crystal & case & theory & remark & Mo 3d5/2 core-level binding energy (CLBE, Fermi-level reference, aligned to one measured peak) [eV] & ΔBE(Mo 3d5/2) vs. the substrate peak [eV] \\
\hline
Mo(110), with half a layer of O in threefold hollows (2×1) & surface Mo atom (bonded to O and 10 Mo, and to Br of the adsorbate; 1.1 Å below the adsorbate-free surface's top heavy atom) beside reacted HBr (split into Br (on Mo) and H (on Mo)), coverage 0.89 per nm² & RPBE ΔSCF on r²SCAN+rVV10 geometries & other products may be lower & 228.05 & 0.15 \\